Computed values

When Tl<sub>2</sub>Sb<sub>2</sub>O<sub>9</sub>P<sub>2</sub> [Pbcn] is calculated with r²SCAN, the atomic volume is 18.6 Å^3/atom.
When DyCsSb<sub>2</sub>Te<sub>5</sub> [Pnma] (element: Sb) is calculated with r2SCAN+rVV10, the principal EFG component V<sub>zz</sub> at Sb is -5.74 10²¹ V/m², the Sb quadrupolar asymmetry parameter η<sub>Q</sub> is 0.51, the ¹²¹Sb quadrupole coupling constant is 75.4 MHz and the highest zero-field quadrupole resonance frequency of antimony-121 is 21.6 MHz.
When BiBa<sub>3</sub>N<sub>6</sub> [Pm-3] is calculated with r²SCAN, the largest atom-resolved magnetic moment is 0.11 Bohr magnetons, the saturation magnetization is 0.00 T and the unsigned degree of spin polarisation at E<sub>F</sub> is 0.00 %.
When β-gallia [C2/m] is calculated with r²SCAN, the bulk modulus K is 182 GPa. Measurements on Ga2O3 (C2/m) find a bulk modulus of 202 GPa (β).
When IrCuO<sub>2</sub> [R-3m] is calculated with r²SCAN, the G-modulus is 44 GPa and the Young's modulus is 124 GPa.
We ran Boltzmann equation in PET-MAD, on a structure that the potential relaxed and DFT didn't on Cd<sub>4</sub>Sb<sub>3</sub>As<sub>2</sub>P<sub>3</sub> [P2<sub>1</sub>] (temperature: 300) and found that its relative coherence contribution to the lattice thermal conductivity at 300 K (BTE, machine-learned potential) is 3.59 %, its 4ph share of the total scattering rate of heat-carrying phonons at 300 K (phonon BTE with an ML potential) is 9.6 %, its mean free path above which phonons carry half of the heat at 300 K (Boltzmann transport, machine-learned potential) is 117.5 nm, its lattice contribution to the a-axis thermal conductivity at 300 K (MLFF + BTE) is 2.44 W m⁻¹ K⁻¹, its κ<sub>L</sub> along b at 300 K (BTE, MLIP) is 2.51 W m⁻¹ K⁻¹ and its c-axis κ<sub>lat</sub> at 300 K from Boltzmann transport with a machine-learned force field is 2.31 W m⁻¹ K⁻¹.
When Ti<sub>2</sub>ZnCaO<sub>6</sub> [P4<sub>2</sub>mc] is calculated with r2SCANh, of the electrons alone, at long wavelengths, the refractive index n is 2.343 and the double refraction is 0.047.
When Mo<sub>3</sub>Sb [Pm-3n] is calculated with r2SCAN+rVV10, the net magnetic moment μ is 0.00 μB per atom.
We ran r²SCAN on the IrOs<sub>2</sub>Zr<sub>6</sub>(109) surface [I4/mmm] and found that its surface energy per unit area is 1.77 J m⁻².
When Pt<sub>2</sub>Ti<sub>3</sub>LiO [Fd-3m] is calculated with r²SCAN, the spin polarization P of the electric current (P < 0 for minority spin) is 0.00 %, the minimum plasma energy ħω_p over all directions is 2.12 eV, the maximum plasma frequency over all directions is 2.12 eV, the ρλ product is 20.3 10⁻¹⁶ Ω m², the ρλ figure of merit along the optimum axis is 20.3 10⁻¹⁶ Ω m² and the (ρλ)_max (worst axis) is 20.3 10⁻¹⁶ Ω m².
We ran r²SCAN on ZnAl4As4Se [R3m] and found that its net magnetic moment μ is 0.00 μB per atom.
We ran r²SCAN on Be3Si2O7 [P21] and found that its crystallographic density D<sub>x</sub> is 2.99 g cm⁻³, its energy above the convex hull of competing phases is 79 meV atom⁻¹ and its atomization energy per atom is 6.32 eV/atom.
When TaHfCu<sub>6</sub>Te<sub>7</sub>I [Cm] is calculated with r2SCAN+rVV10, the max. principal κ<sub>L</sub> (300 K, BTE, r2SCAN) is 2.05 W m⁻¹ K⁻¹.
We ran r²SCAN on Au4Zn3Al [R-3m] and found that its root mean square Fermi velocity is 15.32 10⁵ m/s, its a-axis plasma energy ħω_p is 9.04 eV, its ω<sub>p</sub>,b is 9.04 eV and its ω<sub>p</sub> (E ∥ c) is 8.84 eV.
We ran r²SCAN on Co<sub>2</sub>VTaSi<sub>2</sub> [Pmc2<sub>1</sub>] and found that its ρλ product is 60.4 10⁻¹⁶ Ω m², its ρλ figure of merit along the optimum axis is 43.6 10⁻¹⁶ Ω m², its (ρλ)_max (worst axis) is 88.2 10⁻¹⁶ Ω m² and its spin polarization P of the electric current (P < 0 for minority spin) is 0.00 %.
When FeF4 [C2/c] is calculated with r2SCAN+U, the atomic volume is 12.5 Å^3/atom.
We ran DD-r2SCANH with spin-orbit coupling on CuLaO<sub>2</sub> [Pnma] and found that its calculated energy band gap is 3.84 eV.
When the Bi<sub>2</sub>Mg<sub>2</sub>La(01-11) surface [P-3m1] is calculated with r2SCAN+rVV10, the surface energy per unit area is 0.55 J m⁻².
When In3AsTe2 [P-3m1] is calculated with r2SCAN+rVV10, the net magnetic moment μ is 0.00 μB per atom.
We ran r2SCAN+rVV10 on GaNaGeSe<sub>4</sub> [I-4] and found that its atomic volume is 26.5 Å^3/atom.
We ran r2SCAN+rVV10, harmonic on Ti2Ta2Ga5Sb3 [P2] (element: Sb) and found that its lowest optical phonon frequency ω<sub>opt</sub>(Γ) in r2SCAN (< 0 if imaginary) is 64 1/cm, its frequency of the top phonon branch at Γ at the r2SCAN level, ignoring LO-TO splitting is 305 1/cm, its ω<sub>min</sub> at cell-doubling q-points (r2SCAN, negative if imaginary) is 38 1/cm, its frequency of the most unstable phonon mode from r2SCAN (negative, or 0 if all modes are stable) is 0 1/cm, its maximum phonon energy ħω_max (r²SCAN) is 307 1/cm and its mean vibrational frequency from the r²SCAN functional is 159 1/cm.
We ran r²SCAN on the BeFe<sub>2</sub>TiSi<sub>2</sub>(11-2) surface [C2/m] and found that its work function Φ is 4.31 eV.
We ran r²SCAN on SnHfRb<sub>2</sub>Cs<sub>6</sub>O<sub>8</sub> [Pc] and found that its bulk modulus K is 30 GPa.
We ran r2SCAN, from the optical spectrum on Al<sub>5</sub>ZnAs<sub>6</sub> [P31m] and found that its Drude plasma energy ħω_p is 2.26 eV.